DFT results

Hf3GaC2 [P63/mmc] by DFT-r2SCAN => stiffness coefficient c11 371 GPa, stiffness coefficient c12 83.0 GPa, stiffness coefficient c13 81.8 GPa, stiffness coefficient c33 298 GPa, stiffness coefficient c44 122 GPa
orthorhombic Zr3Ni4Ge2Si2 [Immm, no. 71] by DFT-r2SCAN => stiffness coefficient c44 106 GPa, stiffness coefficient c55 102 GPa, stiffness coefficient c66 131 GPa
monoclinic Sc2Au2Zn3 [C2/m, no. 12] by DFT-r2SCAN => stiffness coefficient c46 -0.2 GPa
triclinic Pd8SnAs2 [P-1, no. 2] by DFT-r2SCAN => stiffness coefficient c45 -8.2 GPa, stiffness coefficient c46 4.2 GPa, stiffness coefficient c56 2.9 GPa
triclinic Te3SeO8 [P-1, no. 2] by r2SCAN+rVV10 => stiffness coefficient c24 9.4 GPa, stiffness coefficient c25 -0.1 GPa, stiffness coefficient c26 -9.4 GPa, stiffness coefficient c34 -2.6 GPa, stiffness coefficient c35 -1.9 GPa, stiffness coefficient c36 1.5 GPa
triclinic CuIrF6 [P-1, no. 2] by DFT-r2SCAN => stiffness coefficient c45 -11.3 GPa, stiffness coefficient c46 -5.2 GPa, stiffness coefficient c56 16.5 GPa
monoclinic BaCoTeO6 [C2, no. 5] by r2SCAN+U => stiffness coefficient c11 217 GPa, stiffness coefficient c12 91.9 GPa, stiffness coefficient c13 57.5 GPa, stiffness coefficient c22 211 GPa, stiffness coefficient c23 56.3 GPa, stiffness coefficient c33 133 GPa
Y5Sn2Si2 [Cmce] by DFT-r2SCAN => stiffness coefficient c44 26.0 GPa, stiffness coefficient c55 42.3 GPa, stiffness coefficient c66 14.6 GPa